First-principles data

We ran r2SCAN + T-matrix and Boltzmann transport on Mn substituting for In in bixbyite indium(III) oxide (Ia-3) (C2-symmetric In site, charge +1, 3 unpaired electrons, free-carrier scattering excluded, 1×10²⁰ defects cm⁻³) (remark: this method missed its lab check on dopants that give free carriers; the defect's scattering is probably a little low; leaves out scattering by the defect's spin or reorientation) and found that its reduction of the lattice thermal conductivity at 300 K is 7.6 % and its added thermal resistivity at 300 K is 6.1 m K/kW. When an H atom (neighbours Zn at 1.78 Å (which has 3 O), Zn at 1.80 Å (3 O), Zn at 2.01 Å (4 O); nearest O at 2.47 and 2.65 Å) at an O vacancy holding one H (charge -1; as H on metal; the missing O was bonded to 1 Ga and 3 Zn; nearest metals Zn at 1.6 Å, Zn at 1.8 Å, Ga at 1.9 Å, Zn at 2.0 Å and In at 3.4 Å) in amorphous InGaZnO4 is calculated with HSE06 on r2SCAN geometries (remark: such values missed their lab check, which had only other elements; a learned potential made the glass; metals trap two of the electrons, and in HSE06 such forms are almost never as stable as charge +1; the sign means little, as η is near 1), the quadrupole coupling C_Q of ²H is -0.034 MHz and the field-gradient asymmetry η is 0.96. When C14 Os$_{2}$Y (P6$_{3}$/mmc) (no grain boundaries, completely diffuse surface scattering, orientation average) is calculated with RPBE + a Boltzmann size-effect model (remark: not checked against measurements; its bulk resistivity comes from a calculation that missed its lab check; the phonons aren't converged; the lattice has imaginary phonons at 295 K in one or more functionals; the mean free path is too short for Boltzmann transport to be reliable), the square-wire resistivity at 295 K (5 nm wide) is 120 μΩ cm, the square-wire resistivity at 295 K (10 nm wide) is 108 μΩ cm, the square-wire resistivity at 295 K (20 nm wide) is 102 μΩ cm and the square-wire resistivity at 295 K (50 nm wide) is 98.7 μΩ cm. We ran r2SCAN+rVV10 on a C atom (in C4F2; bonded to F and 2 C, and to Ta of the surface) of reacted hexafluorobutadiene (split into 4 × F (on Ta) and C4F2 (on Ta)) on clean Ta(110) (θ = 0.81 nm⁻²) (remark: other products may be lower) and found that its bond length C-F is 1.35 Å, its shortest bond length C-C is 1.39 Å, its longest bond length C-C is 1.44 Å, its bond length C-Ta (to the surface) is 2.34 Å and its height above the adsorbate-free surface's top heavy atom is 2.1 Å. We ran rev-vdW-DF2 on a bilayer of GaSe-type In2SeTe (Se-In-In-Te from the bottom) on GaSe-type In2SeTe (Te-In-In-Se from the bottom) in AbbA AccA stacking (site letters run upward through the stack, cations lowercase and anions uppercase) (remark: not checked against measurements; sensitive to the choice of valence shells) and found that its energy relative to AbbA BaaB stacking is 99.47 meV per unit cell and its interlayer spacing between the facing atomic planes is 3.825 Å. When an O atom (bonded to 1 In, 1 Ga and 2 Zn; 2.81 Å from the defect) at an O vacancy (charge 0; the missing O was bonded to 2 In and 1 Zn; nearest metals Zn at 1.3 Å, In at 2.1 Å, In at 2.2 Å, Ga at 2.9 Å and Ga at 3.0 Å) in a-InGaZnO (In:Ga:Zn = 2:1:3) is calculated with HSE06 on r2SCAN geometries (remark: such values missed their lab check; a learned potential made the glass), the quadrupole coupling C_Q of ¹⁷O is 2.25 MHz. We ran r2SCAN on an In atom (bonded to 6 O; 3.68 Å from the defect) at interstitial H (charge -1; as H on metal; nearest metals Ga at 1.5 Å, Ga at 2.6 Å, Ga at 2.8 Å, Ga at 3.4 Å and Zn at 3.4 Å) in a-InGaZnO (In:Ga:Zn = 1:2:1) (remark: not checked against measurements; a learned potential made the glass; usually not the lowest form at this charge; includes a lasting rearrangement of the glass; without the cell's charged background, about 0.2 eV higher per unit of positive charge; with the core hole its sign may differ) and found that its initial-state In 1s binding-energy shift (relative to its element's mean in the defect-free film) is -0.13 eV and its initial-state In 1s binding-energy shift (relative to the same atom without the defect) is -0.15 eV. We ran HISS on interstitial N in HfZrO4 (Pc) (net spin 1 μB at charge +4 and 0 μB at charge +3, in a metastable form at charge +3) (remark: one charge is never the lowest (negative U); an unsure charge correction; the host also self-traps holes; such barriers missed their lab check, and real ones can be far lower) and found that its classical capture barrier from the configuration-coordinate curves (hole capture at charge +3) is 0.08 eV and its Marcus capture barrier (hole capture at charge +3) is 0.08 eV. When Nb transport along the (10-11)/[1-210] symmetric tilt grain boundary in hexagonal close-packed Ru is calculated with r2SCAN (remark: this method missed its lab check), the activation energy including any defect formation (along [1-210]) is 3.85 eV, the activation energy including any defect formation (along [10-1-2]) is 4.57 eV, the activation energy in the easiest direction minus the bulk's is -1.20 eV and the activation energy in the easiest direction minus the bulk's, plus the segregation energy is -1.61 eV. When the band of the Si-O stretch of O bonded to Hf and Si (mixed with the Hf-O stretch of O bonded to Hf and Si; one mode per cell) at the reacting site after the step O-H* + HfCl4 → O-HfCl3* + HCl on Si0.5Ge0.5(100), with OH on each dimer's Si and H on its Ge, on alternate sides of the row (1.2 nm² cell) is calculated with r2SCAN+rVV10 (remark: one random arrangement of the alloy; the product may have lower forms), the harmonic wavenumber is 972 cm-1 and the harmonic wavenumber with D in place of H is 971 cm-1. We ran HSE06 on an As-vacancy defect near the Al$_{2}$O$_{3}$–In$_{0.5}$Ga$_{0.5}$As(001) (cation-terminated) interface (4.9 Å into the In0.5Ga0.5As from interface 1, the upper cation-terminated (001) face of In0.5Ga0.5As against Al2O3, at a site bonded to 2 Ga + 2 In, Fermi level at the VBM of In0.5Ga0.5As, against grey As) (remark: one site in one model; the defect moves or rebonds away from this site; not checked against measurements) and found that its formation energy (charge -3) is 5.95 eV. We ran HSE06 ΔSCF on r2SCAN+rVV10 geometries on a Ta atom (in C6H20N4Ta; bonded to 4 N, and to O of the surface) of the adsorbed product of the step O-Ta(NMe2)4* + NH3 → O-Ta(NH2)(NMe2)3* + HNMe2 (earlier: Ta(NMe2)5 binds at O-H and loses NMe2 as HNMe2) on silanol-terminated SiO$_{2}$ (α-cristobalite, (101) face) with 4.9 single ≡Si–OH sites per nm² (θ = 0.61 nm⁻²) (remark: not checked against measurements; the product may have lower forms; less sure for a transition metal in a compound) and found that its core-level Ta 4f7/2 binding-energy shift (relative to Ta bonded to 5 N in gaseous Ta(NMe2)5) is 1.31 eV. When an ordered monolayer of the phosphonic acid C12H11O3P (R-PO(OH)2 → RPO3H* + ½ H2, R = biphenyl-4-yl) on clean Pt(111) is calculated with rev-vdW-DF2 (remark: this kind of calculation missed its lab check; at one density or more, includes a rearrangement of the surface), the packing density with the lowest energy per molecule (out of 3.75, 4.28 and 5) is 3.75 molecules/nm². We ran transition-state theory on PBEsol with r2SCAN+rVV10's prefactor on a single Cu adatom on Au(111) under 1.5% of biaxial tension (remark: not checked against measurements; only a scale, as the barrier is under 3 kT) and found that its rate per path of hopping in the easiest direction (250 °C) is 1.6e+11 s⁻¹ and its rate per path of hopping in the easiest direction (400 °C) is 3e+11 s⁻¹. We ran r2SCAN on Cl diffusion along the coherent interface of Ir(111) with Ru(0001) (1:1 surface unit cells, twist angle 0°, in-plane strain in Ru of 0.5% and 0.5%) (remark: this method missed its lab check; an idealized interface; the defect probably lies lower away from the interface) and found that its segregation energy from its most stable site in bulk Ir (negative if bound) is -0.50 eV. When (Mg, Hf)-codoped w-Al$_{0.75}$Sc$_{0.25}$N with Mg on 2.08% and Hf on 2.08% of cation sites (unstressed, one Al$_{34}$Sc$_{12}$HfMgN$_{48}$ SQS, uniform polarity inversion across the flat-layer hexagonal state) is calculated with r2SCAN+rVV10, the volume per cation site (at the transition state) is 21.66 Å³, the c/a ratio (at the transition state) is 1.293 and the calculated band gap (at the transition state) is 2.3 eV.